Simulation summary

At the harmonic transition-state theory on rev-vdW-DF2 level, loss of one Cl atom from adsorbed SiClF3 to the surface, forming SiF3* and Cl*, on Si-terminated Mo3Si(110) (remark: this method missed its lab check on barriers) shows a log10 of the forward rate coefficient in s⁻¹ at 200 °C of 8.4, a log10 of the forward rate coefficient in s⁻¹ at 300 °C of 9.0, a log10 of the forward rate coefficient in s⁻¹ at 400 °C of 9.4, a log10(k_rev/s⁻¹) at 300 °C, per site at unit coverages of 2.6 and a log10 γ at 300 °C, γ = reaction probability per gas-surface collision of -4.6.